Computed values

When SnWO4 (Pnna, no. 52) is calculated with r2SCAN, the mass density is 7.36 g/cm³, the energy above the lowest-energy combination of other phases is 2 meV per atom and the cohesion energy is 5.79 eV/atom.

When NiP4 (P21/c, no. 14) is calculated with r2SCAN, the mass density is 4.02 g/cm³, the energy above the lowest-energy combination of other phases is 42 meV per atom, the cohesion energy is 3.86 eV/atom and the total density of states (TDOS) at EF is 0.46 per eV per atom.

We ran r²SCAN+U on YbCuW2O8 (P2/c) and found that its mass density is 8.32 g/cm³, its energy above the lowest-energy combination of other phases is -9 meV per atom and its total density of states (TDOS) at EF is 0.52 per eV per atom.

We ran r2SCAN on Rh2CuZn3 (Cmmm, no. 65) and found that its mass density is 9.86 g/cm³, its energy above the lowest-energy combination of other phases is -3 meV per atom, its cohesion energy is 3.58 eV/atom and its total density of states (TDOS) at EF is 0.17 per eV per atom.

When Hf5AgBi3 (P63/mcm) is calculated with r2SCAN, the mass density is 13.74 g/cm³, the energy above the lowest-energy combination of other phases is 51 meV per atom, the cohesion energy is 4.81 eV/atom and the total density of states (TDOS) at EF is 0.41 per eV per atom.

We ran r2SCAN on CsCl-type CaO and found that its mass density is 3.81 g/cm³, its energy above the lowest-energy combination of other phases is 477 meV per atom and its cohesion energy is 5.20 eV/atom. Experimentally, CaO (Fm-3m) has a cohesive energy of 1062.5 kJ/mol (298 K, standard enthalpy of atomisation). Experimentally, CaO (lime, cubic, Fm-3m) has a density of 3.3 g/cm³.

We ran optB86b-vdW on Ga4SnSb2Se (I-42m, no. 121) and found that its mass density is 5.26 g/cm³ and its energy above the lowest-energy combination of other phases is 43 meV per atom.

We ran r²SCAN+U on CuMn2O5 (C2/c) and found that its mass density is 5.44 g/cm³ and its energy above the lowest-energy combination of other phases is 82 meV per atom.

When Sr(SCN)2 (C2/c, no. 15) is calculated with r2SCAN, the mass density is 2.52 g/cm³, the energy above the lowest-energy combination of other phases is 144 meV per atom and the cohesion energy is 5.21 eV/atom.

When MnRh4Ge2 (R-3m, no. 166) is calculated with r2SCAN, the mass density is 9.99 g/cm³, the energy above the lowest-energy combination of other phases is 6 meV per atom, the cohesion energy is 5.19 eV/atom and the total density of states (TDOS) at EF is 0.32 per eV per atom.

When Ba4Ga3Si (Pmm2, no. 25) (no spin) is calculated with r2SCAN, the mass density is 4.71 g/cm³, the cohesion energy is 3.13 eV/atom and the total density of states (TDOS) at EF is 1.043 per eV per atom.

When La3Al5TaO14 (C2, no. 5) is calculated with r2SCAN, the mass density is 5.43 g/cm³, the energy above the lowest-energy combination of other phases is 74 meV per atom and the cohesion energy is 6.76 eV/atom.

We ran r2SCAN on Mg2AgIn8 (P4/mmm) and found that its mass density is 6.65 g/cm³, its energy above the lowest-energy combination of other phases is 37 meV per atom, its cohesion energy is 2.36 eV/atom and its total density of states (TDOS) at EF is 0.40 per eV per atom.

When ScNi3Si2 (P6/mmm, no. 191) is calculated with r2SCAN, the mass density is 5.97 g/cm³, the energy above the lowest-energy combination of other phases is 52 meV per atom, the cohesion energy is 5.26 eV/atom and the total density of states (TDOS) at EF is 0.59 per eV per atom.

When BaSn3S4 (Pm) is calculated with r²SCAN+rVV10, the mass density is 4.89 g/cm³, the energy above the lowest-energy combination of other phases is 43 meV per atom and the cohesion energy is 4.11 eV/atom.

When RbMnF4·H2O (C2/c) is calculated with r²SCAN+U, the mass density is 3.41 g/cm³ and the energy above the lowest-energy combination of other phases is -1 meV per atom.